| Formula | Space group | Theory | Result |
|---|---|---|---|
| Lu4Se3Si | No. 139 | r2SCAN meta-GGA | crystallographic density Dx 8.87 g/cm³; energy relative to the most stable decomposition products -36 meV atom⁻¹; E_coh 5.34 eV atom⁻¹; DOS at the Fermi level 0.30 per eV per atom |
| SrCa2Rh | Pnma | r2SCAN meta-GGA | crystallographic density Dx 3.56 g/cm³; energy relative to the most stable decomposition products 34 meV atom⁻¹; E_coh 3.10 eV atom⁻¹; DOS at the Fermi level 0.57 per eV per atom |
| MoNb3 | No. 225 | r2SCAN meta-GGA | crystallographic density Dx 9.00 g/cm³; energy relative to the most stable decomposition products 19 meV atom⁻¹; E_coh 6.26 eV atom⁻¹; DOS at the Fermi level 1.08 per eV per atom |
| RbTbCdTe3 | Cmcm | r2SCAN+rVV10 | crystallographic density Dx 5.82 g/cm³; energy relative to the most stable decomposition products 0 meV atom⁻¹ |